First-principles data

SCAN+rVV10 gives monoclinic CuNiO2 (space group C2/m, monoclinic) a density of states within about 0.4 eV of the Fermi level of 0.415 states/eV per atom, a spin polarisation near the Fermi level of 95.22 % and a largest spin moment on one atom of 1.147 μB.

r2SCAN gives Sn4ZrS9Te (space group P3m1) a density of states within about 0.4 eV of the Fermi level of 0.143 states/eV per atom.

r2SCAN gives Zr2PtSi2 (space group Immm) a density of states within about 0.4 eV of the Fermi level of 0.513 states/eV per atom.

HSE03 predicts that tetragonal CMn2 (space group I4/mcm, tetragonal) (remark: doubtful: it relaxed to a cell whose proportions differ from the given one's by over 8%) has a density of states within about 0.4 eV of the Fermi level of 0.487 states/eV per atom, a spin polarisation near the Fermi level of -19.31 %, a highest zone-centre vibration of the computed cell of 507.9 cm⁻¹ and a largest spin moment on one atom of 3.583 μB.